Simulation summary

Calculations on Ca2Pd4AgSb3 (space group P-4m2) with LDA (remark: doubtful) yield a density of states within about 0.2 eV of the Fermi level of 0.435 states/eV per atom.

With LAK, we obtain for Ta2WB6 (space group R-3m) a density of states within about 0.2 eV of the Fermi level of 0.337 states/eV per atom.

With GGA-PBEsol, we obtain for NiAs-type IrSn (space group P63/mmc) (at 6 GPa) a density of states within about 0.2 eV of the Fermi level of 0.372 states/eV per atom and a mean Fermi velocity of 8.153 10⁵ m/s.

With MS1, we obtain for Ti2MoNi (space group P4/mmm) a density of states within about 0.2 eV of the Fermi level of 0.900 states/eV per atom and a mean Fermi velocity of 3.157 10⁵ m/s.

Calculations on LuLiSn2 (space group P4/nmm) (at the lattice parameters of LuZnSn2) with WC yield a density of states within about 0.2 eV of the Fermi level of 0.490 states/eV per atom.

Calculations on Sc5Ag4Al (space group P4/mmm) with LDA yield a density of states within about 0.2 eV of the Fermi level of 0.777 states/eV per atom, a shear modulus (Hill average) of 37.51 GPa, a Young's modulus (Hill average) of 99.83 GPa, an elastic constant C11 of 125.3 GPa, an elastic constant C12 of 84.66 GPa and an elastic constant C13 of 85.30 GPa.

With mBEEF, we obtain for TiNbN2 (space group P4/mmm) ((001)-plane biaxial strain: +1.6%, cell clamped out of plane) a density of states within about 0.2 eV of the Fermi level of 0.472 states/eV per atom, a mean Fermi velocity of 7.801 10⁵ m/s and a mean in-plane stress, positive in tension of 11.14 GPa.

With GGA-PBEsol, we obtain for Ir2Al3 (space group I4/mmm) (at the lattice parameters of Co2Al3) a density of states within about 0.2 eV of the Fermi level of 0.568 states/eV per atom.